Calculated properties

Crystal  Symmetry  Functional  Energy difference ΔE with respect to the I4/mmm arrangement having 67% dissimilar-atom pairs [meV atom⁻¹]
Mn₂Ni₂PdCu  P4/mmm, No. 123  PET-OMat-S (machine-learned potential)  -16.79